Calculated properties

With DFT-r2SCAN, we obtain for the (10-11) surface of ScZr2N3 in P-3m1 (ending in half a plane of Sc over N) a direction-averaged surface stress (tensile positive) of 1.3 N/m.
With DFT-r2SCAN, we obtain for the (10-10) face of GaLaMg in P-62m, hexagonal (La termination above Ga) a direction-averaged surface stress (tensile positive) of 1.0 N/m.
With DFT-r2SCAN, we obtain for the (100) face of Al4Fe3Ni in P4/mmm, tetragonal (half a plane of Al termination above Fe3Ni) a direction-averaged surface stress (tensile positive) of 1.3 N/m.
With DFT-r2SCAN, we obtain for the (010) face of high-temperature La2O6W (O termination above 2 O) a direction-averaged surface stress (tensile positive) of 0.9 N/m.